Calculated properties

According to one-shot HSE06 on r2SCAN+rVV10 orbitals and geometries, a free-standing (01-11) film of 6 cation layers cut from hexagonal (P-3m1) La2O3 (indexed on a 3.9 × 3.9 × 6.1 Å cell, 2×1 cell, with 8 H2O taken up on each face per 55 Å² cell) (remark: the same calculation in r2SCAN+rVV10 missed its lab check) has a surface formation energy (mean of both faces, relative to the crystal and free H2O at 0 K) of -1.2 J/m^2 and an integral adsorption energy per H$_2$O, starting from the uncovered film (negative for exothermic uptake) of -0.779 eV.
According to harmonic transition-state theory on optB88-vdW//rev-vdW-DF2, the reaction Ru(acac)2(CO)2* → Ru(CH3C(O)CC(CH3)O)(acac)(CO)2* + H* on Al-terminated RuAl(100) precovered with 1.9 acac per nm² (1.61 nm² cell, acac: acetylacetonate) (remark: the same calculation in rev-vdW-DF2 missed its lab check on clean surfaces' barriers; an adsorbed state may be short-lived; may be too fast, as any rise to the separated fragments isn't counted) has a decadic logarithm of the forward rate coefficient in s⁻¹ at 200 °C of 6.7, a decadic logarithm of the forward rate coefficient in s⁻¹ at 300 °C of 7.7 and a decadic logarithm of the forward rate coefficient in s⁻¹ at 400 °C of 8.4.
At the r2SCAN level, (111) cleavage through a layer of substitutional Sn on Ge sites in germanium [No. 227] (1.79 Sn per nm² or 1 per 4 primitive cells of the plane, neutral cell, cut between atomic planes 2.46 Å apart) (remark: on a k-mesh that may miss the band edges) shows a calculated E$_g$ with the two halves rigidly pulled apart by 0.25 Å of 0.09 eV, a calculated E$_g$ with the two halves rigidly pulled apart by 0.45 Å of 0.00 eV, a calculated E$_g$ with the two halves rigidly pulled apart by 0.6 Å of 0.00 eV, a calculated E$_g$ with the two halves rigidly pulled apart by 0.65 Å of 0.00 eV, a calculated E$_g$ with the two halves rigidly pulled apart by 0.9 Å of 0.00 eV and a calculated E$_g$ with the two halves rigidly pulled apart by 1.4 Å of 0.00 eV.
At the PBE0-D3(BJ) on r2SCAN+rVV10 geometries level, the reaction Ca-O + H2 → Ca-H + H-O of one molecule with one Ca-O bond in CaMgSi$_2$O$_6$ in non-crystalline form (mean over 3 typical bonds) (remark: barely checked against measurements; a learned potential made the glass; probably about 0.2 eV too low, to judge by coupled cluster on molecules; the search is unsure in glasses with a metal; many such bonds gave no path; at some sites the attacked bond doesn't fully break; at some sites it includes a lasting rearrangement of the glass) shows a saddle-point energy (isolated molecule + pristine glass taken as zero) of 2.35 eV.
At the r2SCAN+rVV10 level, the reaction Hf-N + H2 → Hf-H + H-N of one molecule with one Hf-N bond in amorphous Hf2Si2O5N2 (at one 2.01 Å bond picked for a low transition state, with the attacked Hf bonded to 3 O and 2 N, and the leaving N to 4 Hf at angles of 96°, 103° and 151° to the bond) (remark: not checked against measurements; a learned potential made the glass; the search is unsure in glasses with a metal) shows a ΔE(free molecule + empty glass → pre-reaction complex) of 0.07 eV.
At the DD-r2SCAN level, the complex formed by a gold substitutional and interstitial sodium ($\mathrm{Au_{Si}}$–$\mathrm{Na_{i}}$) in elemental silicon (net spin 1 μB at charge +1 and 0 μB at charge 0) (remark: the spin is unsure; such barriers missed their lab check, and real ones can be far lower) shows a Marcus activation energy for electron capture by the defect in charge state +1 of 1.17 eV and a non-radiative hole-capture barrier by Marcus theory, starting from charge state 0 of 0.07 eV.
At the DD-PBE0 on HSE06 geometries level, the complex formed by a boron-on-nitrogen antisite defect and interstitial hydrogen ($\mathrm{B_{N}}$–$\mathrm{H_{i}}$) in h-boron nitride [No. 194] (at the measured lattice, charge 0, spin 1/2, about Cs symmetry, nucleus: B with 2 N at 1.43 to 1.44 Å and 1 B at 1.59 Å, 1.59 Å from the atom with the most spin, mean of 2 alike) shows a ¹¹B Fermi contact term A$_{iso}$ of -15.3 MHz, an A$_{dip}$(¹¹B) (A∥ = A$_{iso}$ + 2A_dip) of 3.69 MHz, a boron-11 quadrupole coupling constant (QCC) of 4.53 MHz and a N↑ − N↓ in the atom's Voronoi cell of 0.026 electrons.
At the r2SCAN level, a Zn atom (bonded to 5 O; 2.58 Å from the defect) at interstitial H (charge -1; as a hydroxyl; nearest metals In at 2.3 Å, In at 2.5 Å, Zn at 2.5 Å, Zn at 2.6 Å and Zn at 2.7 Å) in In-Ga-Zn oxide (amorphous, 2:1:3 metal atomic ratio) (remark: not checked against measurements; a learned potential made the glass; metals trap two of the electrons, and in HSE06 such forms are almost never as stable as charge +1; without the cell's charged background, about 0.2 eV higher per unit of positive charge; with the core hole its sign may differ) shows a Zn 1s XPS binding energy shift (initial-state approximation) referenced to the mean of all Zn sites in the defect-free film of 0.36 eV and an initial-state Zn 1s core-level binding energy shift relative to the same atom in the defect-free structure of 0.16 eV.